First-principles data

Crystal; Space group; System; Theory; Remark; Result
YPt₅As; P4/mmm; -; r²SCAN+D3(BJ)+SOC; -; density of states within about 0.4 eV of the Fermi level 0.257 states/eV per atom
MgYPd₂; P4/mmm; -; AM05; -; density of states within about 0.4 eV of the Fermi level 0.425 states/eV per atom
Fe3Co2Pd4Ni3; Pmm2; neutral Pd-on-Co antisite (next to 2 Co, 4 Fe and 6 Pd), 48-atom cell; N12; -; "density of states within about 0.4 eV of the Fermi level 0.917 states/eV per atom; spin polarisation near the Fermi level -64.13 %; net spin moment of the cell 58.95 μB; largest spin moment on one atom 2.937 μB"
MAX-phase Ta₂GaC; -; Bi_{Ta}, 1 in 16; optB88-vdW; -; density of states within about 0.4 eV of the Fermi level 0.373 states/eV per atom
Mg4NiPtS8; C2/m; -; PBEsol; -; "density of states within about 0.4 eV of the Fermi level 0.360 states/eV per atom; energy of mixing from Mg2NiS4 and Mg2PtS4 in the Imma structure -0.740 meV/atom"
Sr₂IrPt₃Ge₄; C222; La_{Sr}, 1 in 6; vdW-DF2; -; density of states within about 0.4 eV of the Fermi level 0.476 states/eV per atom
Ca₃ZnAl₃Ge₂; P-62m; Zn_{Ge}⁰, 27-atom cell; r²SCAN; -; density of states within about 0.4 eV of the Fermi level 0.305 states/eV per atom
Ni5Si3; P63/mcm; neutral Ni vacancy (5-fold site), 32-atom cell; r²SCAN; doubtful: the average over energy may be far from the value at the Fermi level itself, and can even change the other way; density of states within about 0.4 eV of the Fermi level 0.360 states/eV per atom
TiNi2Sn; Fm-3m; Sb substituting for Sn, 1 in 8; LDA; -; density of states within about 0.4 eV of the Fermi level 0.653 states/eV per atom
Hf₅ZrC₃N₃; P3m1; Ti_{Hf} (site 3 of 5), 1 in 15; HSE06; -; density of states within about 0.4 eV of the Fermi level 0.184 states/eV per atom
BaCaCuAl; R3m; In_{Al}, 1 in 7; LDA; -; density of states within about 0.4 eV of the Fermi level 0.858 states/eV per atom
molybdenum mononitride (MoN); P31c; -; MS1; -; density of states within about 0.4 eV of the Fermi level 0.362 states/eV per atom
V6W5Mo; C2/m; Nb substituting for W (site 2 of 3), 1 in 10; HSE06; -; density of states within about 0.4 eV of the Fermi level 0.800 states/eV per atom
HfZr2Se3Te3; -; As substituting for Te (site 3 of 3) in a sheet, 1 in 9; r²SCAN; -; density of states within about 0.4 eV of the Fermi level 0.139 states/eV per atom
cobalt arsenide sulfide (CoAsS); Pmn2₁; As_{Co}⁰, 24-atom cell; PBEsol; -; density of states within about 0.4 eV of the Fermi level 0.318 states/eV per atom
manganese aluminium boride MAB phase; -; Cr_{Al}, 1 in 5; r²SCAN+rVV10; -; "density of states within about 0.4 eV of the Fermi level 0.443 states/eV per atom; spin polarisation near the Fermi level 36.65 %; net spin moment of the cell 8.036 μB; largest spin moment on one atom 2.236 μB"
Ca₂Pd₃AgAs₄; P-4m2; -; SG4; -; density of states within about 0.4 eV of the Fermi level 0.349 states/eV per atom
Ca3Sc2HfAs6; C2/m; neutral Sc vacancy, 36-atom cell; PBEsol; -; density of states within about 0.4 eV of the Fermi level 0.214 states/eV per atom
YPdSn; P31m; -; v2-sregTM; -; density of states within about 0.4 eV of the Fermi level 0.417 states/eV per atom
Sr2MgAg; Fm-3m; Ba substituting for Sr, 1 in 16; PBEsol; -; density of states within about 0.4 eV of the Fermi level 0.797 states/eV per atom
AgCuS₆; P-1; V_{S}⁰ (next to 2 Cu and 1 S), 32-atom cell; HSE06+D3(BJ); -; density of states within about 0.4 eV of the Fermi level 0.260 states/eV per atom
Nb₁₂MoAl₃; Pmmm; Hg_{Al} (site 1 of 2), 1 in 6; PBEsol; -; density of states within about 0.4 eV of the Fermi level 0.969 states/eV per atom
MnFeCo₂; P4/mmm; -; HSE06; -; "density of states within about 0.4 eV of the Fermi level 0.412 states/eV per atom; spin polarisation near the Fermi level -51.15 %; largest spin moment on one atom 3.711 μB"
Ca₃Cu₂Ga₉; Immm; -; r²SCAN; -; density of states within about 0.4 eV of the Fermi level 0.240 states/eV per atom
NiCu3Al; Cm; -; PBEsol+SOC; -; "density of states within about 0.4 eV of the Fermi level 0.602 states/eV per atom; largest spin moment on one atom 0.183 μB; largest orbital moment on one atom, in size 0.015 μB"
AlNbCN; P3m1; -; r²SCAN; -; density of states within about 0.4 eV of the Fermi level 0.156 states/eV per atom
2H-tantalum disulphide; -; Sn_{S}, 6.25% Sn; optPBE-vdW; doubtful: the average over energy may be far from the value at the Fermi level itself, and can even change the other way; density of states within about 0.4 eV of the Fermi level 0.501 states/eV per atom
BaSrMn₂O₅; P4/mmm; Ti_{Mn}, 1 in 8; PBEsol; not the ground state; "density of states within about 0.4 eV of the Fermi level 0.240 states/eV per atom; spin polarisation near the Fermi level 26.26 %; net spin moment of the cell 27.96 μB; largest spin moment on one atom 3.357 μB"
Te₃As₄; C2/m; Asᵢ⁰, 42-atom cell; rev-vdW-DF2; -; density of states within about 0.4 eV of the Fermi level 0.334 states/eV per atom
V₉W₄; R-3m; -; r²SCAN; -; density of states within about 0.4 eV of the Fermi level 0.779 states/eV per atom
2H-tantalum(IV) selenide; P6₃/mmc; -; r²SCAN; -; density of states within about 0.4 eV of the Fermi level 0.623 states/eV per atom
La₂Au₇Al₃; P2/m; -; mBEEF; -; density of states within about 0.4 eV of the Fermi level 0.442 states/eV per atom